With PBEsol+SOC, we obtain for Mg6Pd2Cu (P-3m1) an average DOS within approximately ±0.4 eV of the Fermi level of 0.338 states/eV per atom.
Calculations on Nb2FePd (P4/mmm) with LDA yield an average DOS within approximately ±0.4 eV of the Fermi level of 0.945 states/eV per atom.
Calculations on Zr_Lu in Ba2Lu2O5 (P4/mmm) (1/8 substitution) with r²SCAN yield a M_tot per cell of 1 Bohr magnetons and a largest atomic spin magnetic moment of 0.056 Bohr magnetons.
Calculations on a (11-20)-oriented SrPtZn surface (P-6m2) (slab thickness = 6.5 Å) with HSE12s+SOC (remark: doubtful: it includes the strain energy of another functional's geometry) yield a γ_surf of 0.86 J/m^2.
With r²SCAN, we obtain for a (10-10)-oriented Sc2FeCo3 surface (P63/mmc) (slab thickness = 12.6 Å) a total magnetic moment per atom of 1.00 Bohr magnetons per atom.
With PET-OMat-S (machine-learned potential), we obtain for NiZnGeO4 (Cmcm) (remark: not the ground state) a Voigt–Reuss–Hill shear modulus of 54.81 GPa, an E_Hill of 144.9 GPa and a ν_H of 0.322.
With HSE06, we obtain for V_Zn^{×} in Sr2Au6Zn3 (R-3c) (44-atom host supercell) an average DOS within approximately ±0.4 eV of the Fermi level of 0.303 states/eV per atom.
With HSE06, we obtain for RbLaTl2I6 (R3) a computed maximum bandgap in the neighbourhood of the Fermi energy of 3.851 eV and a computed energy of the lowest unoccupied state relative to the highest occupied state of 3.851 eV.